KTlH2Cl4 (I422); PET-MAD-S 1.6 (machine-learned potential); single-crystal elastic constant C44: 6.82 GPa; Poisson's ratio (Hill): 0.306; polycrystalline longitudinal sound velocity: 2.935 km s⁻¹; isotropic aggregate V_S: 1.553 km s⁻¹; θ_D from elastic constants: 178.7 K
SrKP (F-43m); r2SCAN meta-GGA (remark: doubtful); harmonic mean of the directional hole effective masses: 1.456 m_0
ordered Rb0.5Li0.5Br (P4/nmm); HSE06 hybrid DFT; length of lattice vector a: 5.081 angstrom; c-axis lattice parameter: 9.761 angstrom; crystal density: 3.324 g cm⁻³; ⟨d_NN⟩: 2.777 angstrom; Li–neighbour distance averaged over the 5 closest atoms: 2.637 angstrom
PtCuIrNb (Pmmm); vdW-DF3-opt2; calculated energy gap: 0.00 eV